Computed values

When LaAl2Ca (Fm-3m) is calculated with HISS, the calculated band gap is 0.00 eV.
When ordered ScTe0.5S0.5 (P63/mmc) is calculated with DFT (PBEsol), the lowest optical phonon at the zone centre (negative if imaginary) is 84.37 cm⁻¹, the resistivity from phonons at 300 K (in the basal plane) is 23.73 μΩ cm, the resistivity from phonons at 300 K (along c) is 46.71 μΩ cm, the electron-phonon coupling constant λ is 0.123 and the electrons' mean free path at 300 K is 16.88 nm.
We ran HISS on InSc2N (C2/m) and found that its volume is 16.9 Å³ per atom.
We ran HISS on B19 MoRh (Pmma) (+2.4% uniaxial strain along [010], other dimensions held) (remark: doubtful) and found that its energy relative to the unstrained cell is 14.68 meV/atom.
We ran PBE0 on Li2GeO3 (Cc) and found that its calculated band gap is 6.13 eV. Experiment gives Li2GeO3 (phase not stated) an optical gap of 6.0 eV (approximate value, photoluminescence).
We ran optB88-vdW on AlIn2Sc2N5 (R-3m) (at a pressure of 3 GPa) and found that its volume is 11.5 Å³ per atom.
When ordered VSi0.75Ge0.25 (R3) is calculated with DFT (r2SCAN), the volume is 13.4 Å³ per atom.
When Pt2Mo5Ta (P-4m2) is calculated with PET-OMat-S (machine-learned potential), the volume is 16.0 Å³ per atom.